Computed values

## low-density a-InGaZnO4 (ρ = 5.53 g/cm³), O atom (bonded to 2 In and 2 Ga; 3.70 Å from the defect) at interstitial H (charge -1; as H on metal; nearest metals Ga at 1.6 Å, Zn at 2.0 Å, Ga at 2.6 Å, Zn at 3.1 Å and In at 3.2 Å)
LAK on r2SCAN geometries results
remark: such values missed their lab check; a learned potential made the glass; usually not the lowest form at this charge
¹⁷O NMR quadrupolar coupling parameter C_Q: 3.87 MHz

## amorphous In-Ga-Zn-O (In:Ga:Zn = 3:1:1), O atom (bonded to 3 In; 3.43 Å from the defect) at interstitial H (charge -1; as a hydroxyl; nearest metals In at 2.5 Å, In at 2.6 Å, In at 2.7 Å, Zn at 2.8 Å and In at 2.8 Å)
HSE06 on r2SCAN geometries results
remark: such values missed their lab check; a learned potential made the glass; metals trap two of the electrons, and in HSE06 such forms are almost never as stable as charge +1; includes a lasting rearrangement of the glass
¹⁷O NMR quadrupolar coupling parameter C_Q: 5.33 MHz

## non-crystalline In-Ga oxide of metal composition In:Ga = 1:2, O atom (bonded to 1 In and 2 Ga; 2.75 Å from the defect) at an O vacancy holding one H (charge +1; as H on metal; the missing O was bonded to 2 In and 1 Ga; nearest metals Ga at 1.9 Å, In at 2.2 Å, In at 2.4 Å, Ga at 3.0 Å and Ga at 3.4 Å)
LAK on r2SCAN geometries results
remark: such values missed their lab check; a learned potential made the glass
¹⁷O NMR quadrupolar coupling parameter C_Q: 5.99 MHz

## amorphous In-Ga-Zn-O (In:Ga:Zn = 4:1:1), O atom (of a hydroxyl; neighbours Ga at 1.99 Å (which has 5 O), In at 2.23 Å (6 O); H at 0.992 Å; 0.99 Å from the defect) at interstitial H (charge -1; as a hydroxyl; nearest metals Ga at 2.5 Å, In at 2.6 Å, In at 2.7 Å, Ga at 2.8 Å and In at 3.1 Å)
LAK on r2SCAN geometries results
remark: such values missed their lab check; a learned potential made the glass; metals trap two of the electrons, and in HSE06 such forms are almost never as stable as charge +1; includes a lasting rearrangement of the glass
¹⁷O NMR quadrupolar coupling parameter C_Q: -5.21 MHz
EFG tensor asymmetry: 0.53

## amorphous form of In2O3, O atom (bonded to 4 In; 3.94 Å from the defect) at an O vacancy (charge +2; the missing O was bonded to 4 In; nearest metals In at 2.2 Å, In at 2.4 Å, In at 2.4 Å, In at 2.7 Å and In at 4.0 Å)
r2SCAN meta-GGA results
remark: such values missed their lab check; a learned potential made the glass
¹⁷O NMR quadrupolar coupling parameter C_Q: -2.37 MHz
EFG tensor asymmetry: 0.10

## amorphous In-Ga-Zn-O (In:Ga:Zn = 1:3:2), O atom (bonded to 1 In, 2 Ga and 1 Zn; to 1 In, 1 Ga and 1 Zn without the defect; 3.86 Å from the defect) at an O vacancy (charge 0; the missing O was bonded to 2 In and 1 Ga; nearest metals Ga at 1.6 Å, In at 1.7 Å, In at 2.2 Å, Zn at 2.7 Å and Ga at 2.7 Å)
HSE06 on r2SCAN geometries results
remark: such values missed their lab check; a learned potential made the glass; the sign means little, as η is near 1
¹⁷O NMR quadrupolar coupling parameter C_Q: 3.53 MHz